Within HSE06 on r2SCAN geometries, silicon (space group Fd-3m) with a substitutional vanadium concentration of 1.5×10²¹ atoms/cm³ (3.12 at.%) (neutral dopants in a periodic supercell, undoped r2SCAN lattice parameters, without SOC) (remark: not checked against measurements; its carriers are neither clearly free nor bound) is found to have a shift ΔE of the lowest CBM-derived majority-spin level upon doping of 0.101 eV, a spectral weight of the lowest CBM-derived majority-spin level of 67 %, a doping-induced shift of the second-lowest sublevel of the split conduction band edge (majority spin) of 0.606 eV and a second-lowest split CB-edge level spectral weight, majority spin of 19 %.